{"compound": "oxygen vacancy with incorporated nitrogen near the interface between amorphous SiO2 and the amorphous InGaZnO4 beneath it", "system": "6.4 Å into the amorphous InGaZnO4 from interface 1", "method": "HISS", "remark": "one site in one model; a metastable level in HSE06; the same calculation in HSE06 missed its lab check", "E(0/-1) − EV, with EV of amorphous InGaZnO4 [eV]": 2.45}